crystal	case	method	remark	298 K enthalpy referenced to the isolated reactants [kJ mol⁻¹]
reactant complex of the gas-phase abstraction MoH2Cp2 + OH → MoHCp2 + H2O	spin multiplicity 2	PBE0-D3(BJ)//ωB97X-D3(BJ)	not checked against measurements	-120.1